Computed values

- strontium niobium oxide (Sr3Nb2O7) (#139), vanadium substitutional on Nb, 1 in 4: HSE06 substitutional energy -1.88 eV
- cesium sodium iron chloride (#139), Br substitutional on Cl, 1 in 18: r²SCAN total spin moment m_s of the cell 15 μB, largest local spin magnetic moment μ_spin 4.071 μB
- ordered In0.5Ga0.5S (#8), atomically thin sheet, 1 layer: r2SCAN+D3(BJ) formation energy from the elements -0.62 eV/atom
- ordered MgSe0.5Te0.5 (#123), As substitutional on Te, 1 in 8: HSE06 (remark: doubtful: it includes the strain energy of another functional's geometry) substitutional energy 1.69 eV
- cubic indium germanate: PBE0 theoretical widest DOS gap near the Fermi level E_F 3.884 eV, theoretical ε(lowest unoccupied) − ε(highest occupied) 3.884 eV [experimental value: In2Ge2O7 (C2/m): band gap 4.43 eV]
- ordered WTe0.75Se2.25 (#1): r2SCAN+rVV10 average distance between Se and its 2 nearest neighbours 2.593 Å
- strontium hydride iodide, S substitutional on I in a sheet, 1 in 8: r²SCAN (remark: doubtful: two programs disagree under PBEsol) largest local spin magnetic moment μ_spin 0.674 μB
- SrRhNiGa2 (I-4m2): PBEsol electronic DOS in a window of about ±0.4 eV centered on the Fermi energy 0.448 states/eV per atom
- chalcopyrite cadmium silicon arsenide (#122), Re substitutional on Si, 1 in 8: PBEsol (remark: doubtful) total spin moment m_s of the cell 0.106 μB, largest local spin magnetic moment μ_spin 0.053 μB
- Au2Cu3InSn6 intermetallic (#148), neutral Au-on-Cu antisite defect (next to 1 Au, 1 In and 6 Sn), 24-atom cell: optPBE-vdW electronic DOS in a window of about ±0.4 eV centered on the Fermi energy 0.382 states/eV per atom
- calcium lanthanum nitride (Ca5LaN4) (#12), (010) slab, 7.2 Å film: PBEsol workfunction 2.30 eV
- LiYS2 (I41/amd): MACE-MPA-0 (machine-learned potential) volume per atom 20.5 Å³ per atom
- RhGa4Al intermetallic (#140): HSE06 volume per atom 16.5 Å³ per atom
- sodium gold germanide (NaAuGe) (#44), neutral Na vacancy (site 2 of 2), 24-atom cell: HSE12 electronic DOS in a window of about ±0.4 eV centered on the Fermi energy 0.270 states/eV per atom
- V4Cr3 intermetallic (#8): r²SCAN volume per atom 12.3 Å³ per atom
- fluorite-type PtAl2 (Fm-3m), Zn substituting for Pt, 25% Zn: optB88-vdW electronic DOS in a window of about ±0.4 eV centered on the Fermi energy 0.357 states/eV per atom
- yttrium cobalt antimonide (YCoSb2) (#129), (100) slab, 8.5 Å film: LDA magnetic moment 0.08 μ_B/atom
- molybdenum nickel boride (MoNiB2) (#11), (010) slab, 6.0 Å film: MACE-MPA-0 (machine-learned potential) surface formation energy 3.06 J m-2
- Y3Rh8Ga intermetallic (#8), neutral Rh vacancy (site 1 of 4), 36-atom cell, from the pure elements: r²SCAN (remark: doubtful: it includes the strain energy of another functional's geometry) defect formation energy 1.06 eV
- CaV2O6 (C2/m), Ge substituting for O (site 3 of 3), 1 in 18: PBEsol substitutional energy 5.49 eV
- Ag2GeS4Sr (#31), (110) slab, 10.6 Å film: TM (remark: doubtful: it includes the strain energy of another functional's geometry) surface formation energy 0.25 J m-2
- Pt8Cu intermetallic (#139), neutral Cu-on-Pt antisite defect (next to 2 Cu and 10 Pt), 27-atom cell, Pt-rich: PBEsol defect formation energy 0.15 eV
- titanium mononitride (#221): PBEsol+DMFT theoretical E_gap 0.00 eV [experimental value: TiN (rock-salt (B1), Fm-3m): band gap 0 eV (a metal, no gap)]
- IrLaOSb (#129), (100) slab, 6.3 Å film: HSEsol+SOC theoretical E_gap 0.00 eV
- indium gallium aluminum oxide (InGa2AlO6) (#15), (110) slab, 13.0 Å film: LDA (VWN) (remark: doubtful: it includes the strain energy of another functional's geometry) surface formation energy 1.22 J m-2
- YAP (yttrium orthoaluminate): HSE06+BSE index of refraction at 589 nm (excitons included) 2.028 [experimental value: refractive index 1.95]
- iron disilicide (#64): PBEsol+DMFT maximum PM-phase persistent d-shell moment 0.014 μB, largest equal-time local magnetic moment of any d shell 1.556 μB
- cadmium zinc oxide (CdZn5O6) (#21): DD-RSH-CAM theoretical widest DOS gap near the Fermi level E_F 3.203 eV, theoretical ε(lowest unoccupied) − ε(highest occupied) 3.203 eV
- calcium nickel nitride (#131), Pd substitutional on Ni, 12.5% Pd: r²SCAN electronic DOS in a window of about ±0.4 eV centered on the Fermi energy 0.468 states/eV per atom
- TiCrCo2 intermetallic (#123), neutral Co vacancy, 32-atom cell, from the pure elements: SOGGA11 (remark: doubtful: it includes the strain energy of another functional's geometry) defect formation energy 0.91 eV
- Ag2SbSnTe4 (#10): LDA electronic DOS in a window of about ±0.4 eV centered on the Fermi energy 0.333 states/eV per atom
- VCrRu2 intermetallic (#123): SevenNet-l3i5 (machine-learned potential) E_mix (ref. VRu and CrRu, both Pm-3m) -10.31 meV atom⁻¹